{"compound": "beryllium chromite", "space_group": "Pnma", "system": "temperature: 600", "method": "Boltzmann equation in r2SCAN+U", "remark": "without scattering by spins", "isotropically averaged lattice contribution to the thermal conductivity at 600 K (DFT+U, r2SCAN functional) [W/(m·K)]": 19.4, "lowest directional κL at 600 K (r2SCAN+U, phonon BTE) [W/(m·K)]": 16.50, "lattice thermal conductivity anisotropy κ_max/κ_min at 600 K (r2SCAN+U, BTE)": 1.33}